Computed values

When hexagonal magnesium diboride is calculated with DFT-PBEsol (remark: doubtful), the n(589 nm) is 1.437.
When NbPd9Au2 (I4/mmm, No. 139) is calculated with DFT-r2SCAN, the N(E) within ~0.4 eV of E_F is 0.841 states/eV per atom.